[SCAN+rVV10] Ba2Ti2O5 (P4/mmm): DOS near EF (about ±0.4 eV) = 0.363 states/eV per atom
[SevenNet-0 (machine-learned potential)] Ti-Cu-Ni-Al compound Ti₂CuNiAl₁₀ (#6): shear modulus (VRH average) = 18.23 GPa, aggregate Young's modulus Y (VRH) = 50.45 GPa, highest zone-center phonon frequency of the computed cell = 306.4 cm⁻¹, E_mix (ref. TiCuAl₅ and TiNiAl₅, both R3m) = -1.302 meV/atom, VRH Poisson's ratio = 0.384, vL (polycrystal) = 5.117 km/s
[MS-B86bl] cesium rubidium gallium fluoride Cs₂RbGaF₆ (#225), (1 1 0) facet, film thickness 12.9 Å: ionisation energy = 6.75 eV
[hybrid DFT (HSE06)] MgAu3Zn4 (C2/m), (010) surface, 7.3 Å film (remark: doubtful): DOS near EF (about ±0.2 eV) = 0.275 states/eV per atom
[DFT-PBEsol] Ni-Fe compound Ni₃Fe (#123), manganese incorporated on the nickel sublattice (MnNi) (next to 12 Ni), 1 in every 24 substituted: DOS near EF (about ±0.4 eV) = 1.186 states/eV per atom, degree of spin polarisation around EF = -39.81 %, total spin moment ms of the cell = 37.8 Bohr magnetons, largest on-site spin moment = 3.128 Bohr magnetons
[DFT (r2SCAN)] Hf-Rh-Zn compound Hf₂RhZn (#123), (1 1 0) facet, film thickness 9.3 Å: surface energy per unit area = 1.77 J/m²
[DFT-PBEsol] Y-Cu-Al compound Y₃CuAl₃ (#2), germanium incorporated on the aluminum sublattice (GeAl) (next to 2 Al), 1 in every 12 substituted: substitution energy E_sub = -1.43 eV
[TM] tantalum titanium oxide Ta₂TiO₆ (#136), neutral tantalum vacancy defect (VTa), relative to the pure elements, supercell of 36 atoms (remark: doubtful: it includes the strain energy of another functional's geometry): E_f = 0.87 eV
[HSE12s] tantalum vanadium boride TaVB₄ (#191), (112̄0) facet, film thickness 7.6 Å (remark: doubtful: it includes the strain energy of another functional's geometry): surface energy per unit area = 2.91 J/m²
[DFT (r2SCAN)] CuAgTeO (#129) (remark: doubtful): DOS near EF (about ±0.2 eV) = 0.574 states/eV per atom
[mBEEF] HfZr2Cu (P4/mmm), (110) surface, 6.7 Å film (remark: doubtful: it includes the strain energy of another functional's geometry): surface energy per unit area = 1.69 J/m²
[r2SCAN+D3(BJ)] K₃BP₂(1 1 0) surface (#15), film thickness 12.3 Å: theoretical energy gap = 1.80 eV
[HISS] lead cadmium sulfide Pb₄CdS₅ (#79): theoretical smallest valence-to-conduction band gap at the same k-point = 1.742 eV
[DFT (r2SCAN)] Cs2NaTiBr6, (110) film, about 8 Å thick: electron affinity (EA) = 4.04 eV
[N12] ZnAlAsS (R3m), (11-20) surface, 9.8 Å film (remark: doubtful: it includes the strain energy of another functional's geometry): surface energy per unit area = 0.51 J/m²
[DFT-PBEsol] rhodium tin telluride RhSnTe (#14), (0 0 1) facet, film thickness 12.0 Å: vacuum work function = 4.51 eV